compound & space group & system & theory & result \\
\hline
PtPdSe$_{4}$ & P2$_{1}$/c & - & DFT (PBEsol) & formation enthalpy -0.27 eV atom⁻¹ \\
NbMoReS6 & Cm & sheet, 1 layer & r2SCAN+D3(BJ) & average nearest-neighbor distance 2.399 Å; thickness t measured between outermost atomic centres 3.175 Å; length of lattice vector a 3.192 Å; b lattice parameter 16.58 Å \\
ordered InP$_{0.125}$Sb$_{0.875}$ & P1 & P$_\text{i}$[0], relative to the pure elements, supercell of 32 atoms & DFT (PBEsol) & formation energy E$_{f}$ 1.78 eV \\
GaAlSe$_{3}$ & Cc & - & DFT (PBEsol) & harmonic mean of the directional hole effective masses 1.145 m_e \\